Q: What does r²SCAN+U give for monoclinic ZrCr<sub>2</sub>Ba<sub>3</sub>O<sub>9</sub> (space group C2)?
A: The 44 component of the elastic stiffness tensor in Voigt notation is 96.2 GPa, the 55 component of the elastic stiffness tensor in Voigt notation is 99.9 GPa, the 66 component of the elastic stiffness tensor in Voigt notation is 104 GPa, the 15 component of the elastic stiffness tensor in Voigt notation is -2.3 GPa, the 25 component of the elastic stiffness tensor in Voigt notation is 17.1 GPa and the 35 component of the elastic stiffness tensor in Voigt notation is 5.7 GPa.

Q: What does r²SCAN+rVV10 give for triclinic C<sub>13</sub>H<sub>10</sub>BrNO<sub>2</sub> (space group P-1)?
A: The ⟨V<sub>Bader</sub>⟩(C) is 10.0 Å³, the ⟨V<sub>Bader</sub>⟩(H) is 5.6 Å³, the ⟨V<sub>Bader</sub>⟩(O) is 15.7 Å³, the ⟨V<sub>Bader</sub>⟩(N) is 15.0 Å³ and the ⟨V<sub>Bader</sub>⟩(Br) is 38.1 Å³.

Task: estimate the r²SCAN result for monoclinic Pb<sub>2</sub>Rb<sub>2</sub>CsF<sub>7</sub> (space group C2/m).
Answer: theoretical band-gap energy 3.90 eV

Q: What does r²SCAN+rVV10 shifted to the HSE06 gap give for monoclinic Pu<sub>2</sub>MgRb<sub>2</sub>S<sub>6</sub> (space group C2/m)?
A: The refractive index (589 nm, nearly ⊥ ab plane) is 2.15, the refractive index along the b axis at 589 nm is 2.63 and the refractive index at 589 nm in a direction 4° from the a axis is 3.44.